Simulation summary

At the DFT (r2SCAN) level, oxygen vacancy with incorporated hydrogen near the interface between amorphous ZrO<sub>2</sub> and the amorphous Al<sub>2</sub>O<sub>3</sub> beneath it (0.1 Å deep in a-Al<sub>2</sub>O<sub>3</sub>, measured from interface 1) (remark: one site in one model; shallow levels aren't counted; the passivant doesn't stay bonded at the defect; the defect moves or rebonds away from this site; includes a wider rearrangement of the stack) shows a stable charge state q at E<sub>F</sub> = E<sub>V</sub> (amorphous ZrO<sub>2</sub>) of 3 e and an equilibrium defect charge in the n-type limit, E<sub>F</sub> = E<sub>C</sub> of amorphous ZrO<sub>2</sub> of -1 e.